{"formula": "Pd at the Mo(110)/bcc Ta(110) coincidence interface", "case": "solute coverage 1 atom per 0.63 nm², 9:8 coincidence cell, 19.5° rotation, Ta strained 1.1% and 1.1%", "xc": "r²SCAN", "remark": "this method missed its lab check; an idealized interface, with no sites tried inside the Ta; an atom of the conductor has entered the other material", "Rice-Wang change in work of separation per solute atom, solute on the Ta fracture surface (negative if embrittling) [eV]": -1.97, "change in work of separation per unit area (solute on the Ta fracture surface) [J/m²]": -0.50}
{"formula": "a-Zn2SiO4", "case": "reaction Si-O + CH3OH → Si-OCH3 + H-O of one molecule with one Si-O bond, at a representative 1.62 Å Si–O bond, with the attacked Si coordinated by 4 O, and the leaving O by 1 Si and 2 Zn at 120° and 141° to that bond", "xc": "transition-state theory on r²SCAN+rVV10", "remark": "not checked against measurements; a learned potential made the glass; other bonds change too; may be several orders of magnitude too high; the search is unsure in glasses with a metal; rough, as the saddle's unstable mode wasn't resolved; leaves out any barrier to the bond's final parting; no tunnelling or back reaction", "decadic logarithm of the rate in s⁻¹, normalised per bond, with the dissolved molecules in equilibrium with 1 bar of gas at 25 °C": -42.9}
{"formula": "α-cristobalite SiO2(101) surface with 4.9 single silanol groups per nm²", "case": "C atom (in C4H10AlO3; bonded to 2 H, C and Al; one of 2 alike) of the adsorbed product of the step O-AlEt2* + O3 → O-AlEt(CH2CH2-OOOH)* (earlier: AlEt3 monomer binds at O-H and loses Et as C2H6), at a coverage of 0.61/nm²", "xc": "HSE06 ΔSCF on r²SCAN+rVV10 geometries", "remark": "its lab check passed, but had no case like this; the product may have lower forms", "C 1s binding energy (referenced to the vacuum level of the adsorbate-free surface, calibrated to one measured line) [eV]": 289.19}
{"formula": "reaction Ru(tmm)(CO)3* → Ru(CH2C(CH)CH2)(CO)3* + H* on Al-terminated RuAl(100) precovered with 1.9 tmm per nm²", "case": "1.61 nm² cell, tmm: trimethylenemethane", "xc": "r²SCAN+rVV10//rev-vdW-DF2", "remark": "the same calculation in rev-vdW-DF2 missed its lab check on clean surfaces' barriers", "activation barrier relative to the adsorbed reactant [eV]": 1.37}
{"formula": "InP", "case": "Cu replacing In, total spin moment of 2 μB in the 0 charge state and 1 μB in the -1 charge state", "xc": "DD-r²SCAN", "remark": "such values missed their lab check", "E(q = 0, Req of q = -1) − E(q = 0, Req of q = 0) [eV]": 0.08, "mean number of phonons emitted (Huang–Rhys factor) on relaxing in charge state 0 from the charge -1 geometry": 5.4, "effective phonon energy ħΩ in charge state 0, along the 0/-1 configuration coordinate [meV]": 12, "E(q = -1, Req of q = 0) − E(q = -1, Req of q = -1) [eV]": 0.10, "mean number of phonons emitted (Huang–Rhys factor) on relaxing in charge state -1 from the charge 0 geometry": 6.0, "effective phonon energy ħΩ in charge state -1, along the 0/-1 configuration coordinate [meV]": 13}
{"formula": "Al(CH3)2Cl adsorbed on Al-terminated θ-CuAl2(001) precovered with 3.8 (Cp) per nm²", "case": "surface cell area 1.83 nm²", "xc": "rev-vdW-DF2", "remark": "the surface itself rearranges; an adsorbed state may be short-lived; the search may have missed a lower arrangement of the layer", "intra-adsorbate Al–C bond length [Å]": 1.97, "intra-adsorbate Al–Cl bond length [Å]": 2.21}
{"formula": "wz-AlN:B,Y with 8.33% B and 8.33% Y as percentages of all cation sites", "case": "zero stress, one Al40B4Y4N48 SQS supercell, coherent switching path through the planar layered-hexagonal structure", "xc": "HSE06 on r²SCAN+rVV10 geometries", "computed band gap (at the transition state) [eV]": 3.8}
{"formula": "reaction Ni(tmeda)(C2H5)Cl* → Ni(tmeda)(C2H4)Cl* + H* on Al-terminated Ni2Al3(10-11)", "case": "tmeda: tetramethylethylenediamine", "xc": "harmonic transition-state theory on optB88-vdW//rev-vdW-DF2", "remark": "the same calculation in rev-vdW-DF2 missed its lab check on barriers; a bond is so stretched that an adsorbate may be little more than its pieces; a pose with a barely broken bond is lower; further bonds break past the saddle", "log₁₀ of the forward rate constant kf (s⁻¹) at 200 °C": -2.1, "log₁₀ of the forward rate constant kf (s⁻¹) at 300 °C": 0.5, "log₁₀ of the forward rate constant kf (s⁻¹) at 400 °C": 2.3}